Calculated properties

With r²SCAN, we obtain for B32 NaIn (ε_biax = +2.4% in the (001) plane) a mean density of states in a window of roughly ±0.2 eV centred on EF of 0.168 states/eV per atom, a mean magnitude of the group velocity on the Fermi surface of 7.483 10⁵ m/s, a strain energy of 3.321 meV/atom and a mean biaxial stress (tension positive) of 0.864 GPa.

With GGA-PBEsol, we obtain for hcp Re a mean density of states in a window of roughly ±0.2 eV centred on EF of 0.783 states/eV per atom, a ħω_p (directional average) of 7.720 eV, a ħω_p,ab of 7.096 eV, an intraband plasma frequency ωp (E ∥ c) of 8.837 eV, an orientationally averaged ρλ figure of merit of 5.833 10⁻¹⁶ Ω m² and an in-plane ρ0 × λ (⊥ c) of 6.877 10⁻¹⁶ Ω m².

Calculations on VZrTiN3 [I4mm] with GGA-PBEsol yield a mean density of states in a window of roughly ±0.2 eV centred on EF of 0.548 states/eV per atom, a VRH shear modulus G of 157.1 GPa, a Young's modulus E in the Hill approximation of 396.9 GPa, a c11 of 511.9 GPa, a c12 of 234.1 GPa and a c13 of 128.7 GPa.

With WC, we obtain for AlB2-type ScB2 (under +2.25% shear between [11-20] and [1-100]) a mean density of states in a window of roughly ±0.2 eV centred on EF of 0.307 states/eV per atom and a mean magnitude of the group velocity on the Fermi surface of 6.022 10⁵ m/s.

With revTPSS, we obtain for Li2RhIn [F-43m] a mean density of states in a window of roughly ±0.2 eV centred on EF of 0.354 states/eV per atom and a mean magnitude of the group velocity on the Fermi surface of 7.575 10⁵ m/s.

With GGA-PBE, we obtain for NbVB [P3m1] a mean density of states in a window of roughly ±0.2 eV centred on EF of 0.808 states/eV per atom and a mean magnitude of the group velocity on the Fermi surface of 3.091 10⁵ m/s.

With DFT-LDA, we obtain for TiMoHfC [P6_3mc] a mean density of states in a window of roughly ±0.2 eV centred on EF of 1.132 states/eV per atom.

Calculations on Hf2Pd [I4/mmm] with PBE+SOC yield a mean density of states in a window of roughly ±0.2 eV centred on EF of 0.597 states/eV per atom and a mean magnitude of the group velocity on the Fermi surface of 4.749 10⁵ m/s.

Calculations on beta-LiAl [Fd-3m] (uniaxially strained by +2% along [110]) with PBE+D3(BJ) yield a mean density of states in a window of roughly ±0.2 eV centred on EF of 0.164 states/eV per atom, a mean magnitude of the group velocity on the Fermi surface of 5.678 10⁵ m/s, a strain energy of 1.414 meV/atom and a uniaxial tensile stress (negative in compression) of 1.653 GPa.

With GGA-PBE, we obtain for D022 VAl3 (remark: doubtful) a mean density of states in a window of roughly ±0.2 eV centred on EF of 0.199 states/eV per atom.

With GGA-PBEsol, we obtain for Heusler NbNi2Ga [Fm-3m] a mean density of states in a window of roughly ±0.2 eV centred on EF of 0.604 states/eV per atom, a mean magnitude of the group velocity on the Fermi surface of 3.286 10⁵ m/s, a VRH shear modulus G of 43.93 GPa, a Young's modulus E in the Hill approximation of 123.0 GPa, a c11 of 224.4 GPa and a c12 of 195.4 GPa.

With GGA-PBE, we obtain for YAuSn [P63mc] a mean density of states in a window of roughly ±0.2 eV centred on EF of 0.148 states/eV per atom.